DFT results

Within HSE06 hybrid DFT, tetragonal Ti$_{2}$MnO$_{6}$ in P4$_{2}$/mnm is found to have a calculated least direct gap of 2.37 eV, a density of 4.59 g/cm³ and an energy above competing phases of 33 meV/atom.

Within r2SCAN meta-GGA, trigonal Al$_{2}$Ni$_{2}$CoFe in P$\bar{3}$m1 is found to have a largest atomic moment of 3.08 μB, a magnetisation of 0.00 T, a size of the spin polarisation at Fermi level of 0.00 % and a lead of parallel spins over the best other order of -13.1 meV per magnetic atom.